Simulation summary

## SrPdSb (space group P63/mmc)
HSE06 results
lowest optical phonon at the zone centre (negative if imaginary): 51.32 cm⁻¹